First-principles data

HfIr₂Ga (#139) by DFT-PBEsol -> elastic constant C13 188.5 GPa, elastic constant C33 356.4 GPa, elastic constant C44 105.4 GPa, Drude plasma energy (mean over directions) 5.574 eV, Drude plasma energy (in the basal plane) 2.536 eV, Drude plasma energy (along c) 8.964 eV
ordered Co₂Si₀.₅Ge₀.₅ (#74) by MACE-MPA-0 (machine-learned potential) -> lowest optical phonon at the zone centre (negative if imaginary) 65.31 cm⁻¹